| crystal | symmetry | system | measured | theory | remark | result |
|---|---|---|---|---|---|---|
| SnF2 | Fm-3m | - | - | LAK | - | calculated band gap 3.67 eV |
| B-Ta2O5 | C2/c | (001) surface, 8.0 Å film | Ta2O5 (phase not stated): electron affinity 3.2 eV | r2SCAN meta-GGA | - | electron affinity 5.25 eV |
| rhombohedral Al2O3 | #148 | neutral vacant aluminum site (site 1 of 3), 40-atom supercell | - | DFT (PBE) | - | net spin moment of the cell 3 μB; largest spin moment on one atom 0.282 μB |
| monoclinic Al3In5Ga2As4Sb6 | #6 | - | - | r2SCAN meta-GGA | - | mean distance from In to its 4 nearest neighbours 2.718 Å; mean distance from Al to its 4 nearest neighbours 2.611 Å |
| Ga2NAs | P3m1 | neutral N vacancy (site 2 of 2), 32-atom cell | - | HSE06 hybrid DFT | doubtful | net spin moment of the cell 0.008 μB; largest spin moment on one atom 0.001 μB |
| rhombohedral GeSi3 | #160 | gallium on the germanium site (site 2 of 4), on 1 of 12 sublattice sites | - | DFT (PBEsol) | - | lattice constant a 3.890 Å; lattice constant c 76.13 Å; mean distance from the doped site to its 4 nearest neighbours 2.400 Å; change in volume per atom 0.104 % |
| tetragonal Al2Cl5F | #139 | - | - | DFT (PBEsol) | - | electron effective mass 0.25 m_e |
| CaSrO4 | I422 | - | - | PBE0@PBE | - | calculated smallest direct gap 5.996 eV |
| tetragonal ZrCuSiAs | #129 | neutral copper-on-silicon antisite, 32-atom supercell | - | DFT (PBEsol) | - | density of states within about 0.4 eV of the Fermi level 0.248 states/eV per atom |
| rhombohedral ZnSiN2 (11-20) | #160 | slab thickness = 9.2 Å | - | optB88-vdW | - | ionization potential 5.48 eV |
| monoclinic MgCd4ZnSe3S3 | #6 | - | - | BLYP | doubtful: it includes the strain energy of another functional's geometry | formation energy -0.85 eV/atom |
| InGa4As5 | R3m | - | - | PET-OMat-S (machine-learned potential) | - | formation energy -0.29 eV/atom |
| monoclinic PbMnCl2I2 | #10 | atomically thin sheet, thickness of 2 layers | - | HSE06 hybrid DFT | - | magnetic moment 0.83 μB/atom |
| MnCr2S4 | Fd-3m | neutral Cr-on-Mn antisite, 28-atom cell | - | DFT (PBE) | - | net spin moment of the cell 5 μB; largest spin moment on one atom 4.174 μB |
| hP12-WB2 | - | molybdenum on the tungsten site, on 1 of 16 sublattice sites | - | DFT (PBEsol) | - | substitution energy -0.38 eV |
| orthorhombic NbMoSe4 | #51 | - | - | PBE+rVV10L | doubtful: it includes the strain energy of another functional's geometry | formation energy -0.74 eV/atom |
| Ti2CN | P4/mmm | - | - | DFT-LDA | - | volume 9.3 Å³/atom |
| LiCl | - | (10-10) film, about 14 Å thick, with F for the outermost Cl | - | DFT (PBE) | - | mean distance to the nearest neighbour 2.184 Å; height between the outermost atoms 9.977 Å; distance from a replaced site to the nearest atom of the rest of the film 1.774 Å |
| orthorhombic Zn4SeS2Te | #38 | - | - | DFT (PBEsol) | - | electron effective mass 0.12 m_e |
| In2Al3GaSe4S2 | - | atomically thin sheet | - | HSE06@PBE | doubtful | ionization potential 6.31 eV |
| orthorhombic Pb3Sn2Se2Te3 (0 1 0) | #44 | slab thickness = 12.5 Å | - | HSE06 hybrid DFT | - | ionization potential 4.29 eV |
| B2 CoFe (1 1 0) | - | slab thickness = 7.9 Å | - | DFT (PBE) | - | magnetic moment 2.22 μB/atom |
| cubic K4I3Cl | #221 | - | - | DFT (PBE) | - | lattice constant a 7.034 Å |
| tetragonal MgHg2Te3 (1 0 0) | #119 | slab thickness = 4.6 Å | - | r2SCAN meta-GGA | - | surface energy 0.19 J/m2 |